Calculated properties

rutile SnO2, lithium interstitial, charge +1, no free-carrier scattering, 1e20 defects/cm³, averaged over directions by HSE06 (partly with r2SCAN force constants) + T-matrix and Boltzmann transport (remark: the same calculation in r2SCAN missed its lab check on dopants that give free carriers; the defect's scattering is probably a little low) => lattice contribution to thermal conductivity at 300 K including boundary scattering with Lb = 20 nm 11.1 W m⁻¹ K⁻¹, lattice contribution to thermal conductivity at 300 K including boundary scattering with Lb = 100 nm 20.4 W m⁻¹ K⁻¹, lattice contribution to thermal conductivity at 300 K including boundary scattering with Lb = 1000 nm 31.9 W m⁻¹ K⁻¹
wurtzite GaN (space group #186), zinc-zinc pair (Zn_Ga–Zn_Ga), charge 0, spin 1, about Cs symmetry, nucleus: Ga with 4 N at 1.93 to 1.95 Å, 1.93 Å from the atom with the most spin by r2SCAN on HSE06 geometries (remark: probably depends on the cell's size; the isotropic part lacks core polarization; in a test radical the isotropic part was over 25% off the all-electron value) => isotropic hyperfine parameter a(⁶⁹Ga) -51.2 MHz, dipolar hyperfine coupling T(⁶⁹Ga) (A∥ = A_iso + 2T) -0.61 MHz
the gas-phase protolysis WH(NH2)Cp2 + NH3 → W(NH2)2Cp2 + H2 by PBE0-D3(BJ)//ωB97X-D3(BJ) (remark: the same calculation in ωB97M-V missed its lab check on transition metals' reaction enthalpies) => heat of reaction ΔH at 298 K 49.9 kJ mol⁻¹
amorphous In-Ga mixed oxide with a molar In-to-Ga ratio of 3:1, In atom (bonded to 6 O; 3.07 Å from the defect) at an O vacancy holding two H (charge +2; as one H on metal and a hydroxyl; the missing O was bonded to 3 In and 1 Ga; nearest metals In at 2.1 Å, Ga at 2.2 Å, In at 2.2 Å, In at 2.5 Å and In at 3.4 Å) by r2SCAN meta-GGA (remark: not checked against measurements; a learned potential made the glass; without the cell's charged background, about 0.2 eV higher per unit of positive charge; with the core hole its sign may differ) => In 1s binding energy shift without final-state effects, relative to the In average in the defect-free film 0.07 eV, change in the atom's initial-state In 1s binding energy on introducing the defect 0.03 eV
amorphous In-Ga-Zn oxide (In:Ga:Zn = 1:4:1), Ga atom (bonded to 4 O; 3.28 Å from the defect) at an O vacancy (charge 0; the missing O was bonded to 1 In, 1 Ga and 1 Zn; nearest metals Ga at 1.5 Å, In at 1.8 Å, Zn at 2.5 Å, Ga at 3.3 Å and Ga at 3.5 Å) by r2SCAN meta-GGA (remark: not checked against measurements; a learned potential made the glass; with the core hole its sign may differ) => Ga 1s binding energy shift without final-state effects, relative to the Ga average in the defect-free film -0.04 eV, change in the atom's initial-state Ga 1s binding energy on introducing the defect 0.08 eV
amorphous In-Ga-Zn-O (In:Ga:Zn = 1:1:2), Ga atom (bonded to 5 O; to 4 O without the defect; 3.44 Å from the defect) at an O vacancy (charge +2; the missing O was bonded to 4 Zn; nearest metals Zn at 1.9 Å, Zn at 2.2 Å, Zn at 2.4 Å, Zn at 2.7 Å and Zn at 2.9 Å) by HSE06 on r2SCAN geometries (remark: such values missed their lab check; a learned potential made the glass) => ⁷¹Ga quadrupolar coupling constant C_Q -16.5 MHz
gaseous HfCpCl2, name: dichloro(cyclopentadienyl)hafnium by binary-encounter-Bethe (BEB) theory on G0W0 levels//ωB97X-D3(BJ) (remark: not checked against measurements) => rate coefficient for ionization by electron impact (Maxwell–Boltzmann distribution, k_BT_e = 2 eV) 1.1e-15 m³/s, rate coefficient for ionization by electron impact (Maxwell–Boltzmann distribution, k_BT_e = 3 eV) 6.9e-15 m³/s, rate coefficient for ionization by electron impact (Maxwell–Boltzmann distribution, k_BT_e = 5 eV) 3.8e-14 m³/s, rate coefficient for ionization by electron impact (Maxwell–Boltzmann distribution, k_BT_e = 10 eV) 1.8e-13 m³/s
gaseous Si(GeH3)(NMe2)3, name: tris(dimethylamino)(germyl)silane by ωB97X-D3(BJ) => Hirshfeld charge q(Si) 0.36 e, Hirshfeld charge on the germyl ligand -0.09 e, Hirshfeld partial charge on each N(CH3)2 ligand -0.09 e